Calculated properties

- rhombohedral GaH₃ (R-3c, rhombohedral), at 10 GPa: WC volume 7.0 Å³/atom